Computed values

| Formula | Space group | Functional | Remark | Formation energy per atom [eV atom⁻¹] |
|---|---|---|---|---|
| ZrTi2S3Se3 | P3m1 | r2SCAN+rVV10 | doubtful: it includes the strain energy of another functional's geometry | -1.52 |
| CuPt-type AgPd | - | optB88-vdW | - | -0.07 |
| TiScBa₂O₆ | Fm3̄m | r2SCAN meta-GGA | - | -3.30 |
| CaPdGa2Si | I4mm | RPA@r2SCAN | doubtful: it includes the strain energy of another functional's geometry | -0.57 |
| Ca3Ag2Zn2P4 | P-3m1 | r2SCAN meta-GGA | - | -0.82 |
| SrGeN₂O₈ | C2/m | r2SCAN+D3(BJ)-ATM | doubtful: it includes the strain energy of another functional's geometry | -0.89 |
| In₄BAs₄Sb | R3m | AM05 | doubtful: it includes the strain energy of another functional's geometry | 0.00 |
| InBiSbTe | P-1 | PET-OMat-S (machine-learned potential) | - | -0.11 |